Calculated properties

hydroxyl-terminated wurtzite ZnO(0001) with bridging OH at a surface density of 5.6 nm⁻², surface Zn atom (bonded to 3 O, and to O of the adsorbate; 1.2 Å below the adsorbate-free surface's top heavy atom) beside reacted EtOH (split into C2H5O (on Zn) and H (on O)), coverage 0.92 per nm² by HSE06 ΔSCF on r2SCAN+rVV10 geometries (remark: the slab has an unscreened polarization field; the slab's own field lowers the top's lines by roughly 0.2 eV against the substrate's; other products may be lower) => core-level Zn 2p3/2 binding-energy shift (relative to the substrate's own line) 0.15 eV
clean a-InGaZnO₄ slab, surface Zn atom (bonded to 4 O; 1.6 Å below the adsorbate-free surface's top heavy atom) beside intact adsorbed SiH(NMe2)3, coverage 0.86 per nm² by r2SCAN ΔSCF on r2SCAN+rVV10 geometries (remark: its lab check passed, but had no case like this; one small patch, and a learned potential made the glass; at best metastable, as a reacted form is lower; a bond of the surface opens) => core-level Zn 2p3/2 binding-energy shift (relative to the substrate's own line) 0.14 eV, initial-state part of the Zn 2p3/2 shift (relative to the substrate's own line) 0.02 eV, final-state (screening) part of the Zn 2p3/2 shift (relative to the substrate's own line) 0.12 eV